Formula & Symmetry & Method & Bulk modulus B [GPa] \\
\hline
Bi$_2$SeS$_2$ & Pnma, orthorhombic & r²SCAN+rVV10 & 30 \\